DFT results

The reaction O-Fe(iPr-amd)* + H2S → O-Fe(SH)* + HiPr-amd (co-reactant's ligand exchange; following O-H* + Fe(iPr-amd)2 → O-Fe(iPr-amd)* + HiPr-amd; the grafted Fe is bonded to one O and one OH of the surface; iPr-amd = N,N'-diisopropylacetamidinato) on low-cristobalite SiO$_{2}$(101) with 4.9 single silanol groups per square nanometre (1.63 nm² cell) was studied in RPBE//r2SCAN+rVV10 (remark: not checked against measurements), where its adsorption energy before reaction (negative if bound) equals -0.19 eV, its net reaction energy including product desorption, from separated reactants to separated products equals -0.60 eV, its reaction energy ΔE, separated reactants → separated products, at the most favorable site found equals -0.71 eV, its reaction energy to the adsorbed product state, referenced to the separated reactants, before desorption equals -1.08 eV and its desorption energy of the gas-phase product equals 0.48 eV.
Within rev-vdW-DF2//r2SCAN+rVV10, the reaction GeH3Cl(g) → GeH3* + Cl* (dissociative adsorption; GeH3 goes to the Ge rest atom and Cl to the Ge adatom) at an adatom and the nearest rest atom (bare Ge and bare Ge) on clean Ge(111)-(2×2) with adatoms (1.66 nm² cell) (remark: not checked against measurements) is found to have an adsorption energy before reaction (negative if bound) of -0.35 eV and a reaction energy ΔE, separated reactants → product of -1.15 eV.